DFT results

| Compound | Symmetry | System | Method | Remark | Result |
|---|---|---|---|---|---|
| amorphous In-Ga-Zn-O (In:Ga:Zn = 1:4:1) | - | Ga atom (with a share of the trapped electrons; neighbours O at 1.96, 1.96 and 1.96 Å; nearest metal In at 2.67 Å; 1.53 Å from the defect) at an O vacancy with one H 2.0 Å away (charge -1; as H on metal; the missing O was bonded to 1 In and 2 Ga; the metals nearest to the vacant site are Ga at 1.5 Å, In at 1.6 Å, Ga at 2.3 Å, Ga at 3.3 Å and Zn at 3.6 Å) | r2SCAN | not checked against measurements; a learned potential made the glass; metals trap two of the electrons, and in HSE06 such forms are almost never as stable as charge +1; without the cell's charged background, about 0.2 eV higher per unit of positive charge; with the core hole its sign may differ | initial-state Ga 1s binding-energy shift (relative to its element's mean in the defect-free film) 0.70 eV; initial-state Ga 1s binding-energy shift (relative to the same atom without the defect) -0.01 eV |
| solid Ho(C5H4SiMe3)3 (C5H4SiMe3 has SMILES C[Si](C)(C)c1cc[cH-]c1) | - | molecular crystal, space group Pbca, Z = 8 | PBE0-D4//rev-vdW-DF2 | the same calculation in rev-vdW-DF2 missed its lab check on differences between like compounds | static sublimation energy (no vibrations) 132.9 kJ/mol; sublimation enthalpy at 298 K (estimated as the static energy minus 2RT) 127.9 kJ/mol; D4 dispersion part of the static sublimation energy 154.9 kJ/mol |
| 4H-SiC | P63mc | F on C's site next to vanadium (V, which isn't a vacancy) on Si's site, 4H polytype, charge +3, spin 1/2, on the quasi-cubic site of C and the quasi-cubic site of Si, about C1 symmetry, nucleus: Si with 4 C at 1.85 to 1.95 Å and 1 V at 2.58 Å, 2.58 Å from the atom with the most spin | DD-PBE0 on HSE06 geometries | - | net spin on the atom (in its Voronoi cell) 0.009 electrons |
| m-hafnium(IV) oxide | - | H_i-Sc_Hf complex, lowest formation energy configuration for each q | DD-r²SCAN | the pair may not be bound; not checked against measurements | transition level above valence band (0/-2) 4.85 eV; pressure coefficient of the transition level's height above the valence band (0/-2) 21 meV/GPa; pressure coefficient of the transition level's depth below the conduction band (0/-2) -13 meV/GPa |
| hexafluoroacetylacetone (enol) adsorbed on fluorinated bixbyite In2O3(111), with 3.4 bridging F per nm² | - | adsorbed without dissociation, 0.56/nm² | HSE06-D3//r²SCAN+rVV10 | not checked against measurements; at best metastable, as a reacted form is lower in r2SCAN+rVV10; a bond of the surface opens | adsorption energy (negative if bound) -1.47 eV |
| α-cristobalite SiO2(101) with 4.9 single silanols per nm² | - | band of the O-C stretch of CH3 bonded to O (one mode per cell) at the reacting site after the step O-H* + SiMe3(OMe) → O-SiMe2(OMe)* + CH4, 1.6 nm² cell | rev-vdW-DF2 | the product may have lower forms | mean length of the stretching bonds 1.443 Å |
| Zn2SnO4 (P4122) with 25% W substitution for Sn (3.1×10²¹ cm⁻³) | - | neutral dopants on a regular lattice, r2SCAN cell of the dopant-free crystal, SOC off | HSE06 on r²SCAN geometries | not checked against measurements | computed mean energy of the majority-spin W d level in the gap (above the valence band edge) 2.82 eV; computed bottom of the majority-spin W d level in the gap (above the valence band edge) 2.66 eV; computed top of the majority-spin W d level in the gap (above the valence band edge) 2.97 eV; filling of the majority-spin W d level in the gap 100 %; share on W of the majority-spin W d level in the gap 74 % |
| Mo atom dissolved interstitially in amorphous SrTiO3 | - | q = +5, E_F = E_g/2 above the VBM, average of the lowest-energy sites of all cells | DD-PBE0 on r²SCAN geometries | not checked against measurements; a learned potential made the glass | solution energy (against a free Mo atom) -6.45 eV |
| amorphous InGaZnO4 with 6.9 OH per nm² | - | C atom (in C3H10NOSn; bonded to 3 H and N; one of 2 alike) of the adsorbed product of the step O-SnMe(NMe2)2* + H2O → O-SnMe(NMe2)(OH)* + HNMe2 (earlier: SnMe(NMe2)3 binds at O-H and loses NMe2 as HNMe2), coverage 0.86 per nm² | r²SCAN on r²SCAN+rVV10 geometries | one small patch, and a learned potential made the glass; the surface is metastable, as it has a lower form; the product may have lower forms | Bader charge of C (ground state) 0.34 e; Bader charge of C (with the core hole, counting its charge) -0.78 e; adsorbate's gain of Bader electrons with the core hole (which overstates the charge transfer) 0.17; range of the initial-state C 1s shifts over the like atoms (highest less lowest) 0.22 eV |
| AlSc | Pm-3m | Al vacancy migration, self-diffusion | r2SCAN | - | relaxation volume (in the lowest state) -3.4 Å³; relaxation volume (at the transition state) 8.5 Å³ |
| wurtzite Ga0.67Sc0.33N(0001) film sandwiched between two Pd(111) electrodes under short-circuit boundary conditions | - | film: 8 cation layers, single domain, alloy ordering: zigzag minority-cation chains, electrodes: FCC Pd strained to film, interfaces: abrupt | PBEsol on r²SCAN+rVV10 geometries | the same calculation in r2SCAN+rVV10 missed its lab check; includes any change in the interface's bonding | change in the electron barrier on polarization switching (pointing away from the electrode minus toward it) 0.15 eV |
| monoclinic ZrO2 | P21/c | Cd on Zr's site, charge -1, spin 1/2, about C1 symmetry | PBEsol on HSE06 geometries | this charge is never the stable one | net spin on all the Cd atoms 0.03 electrons; net spin on all the O atoms 0.99 electrons; net spin on all the Zr atoms -0.02 electrons |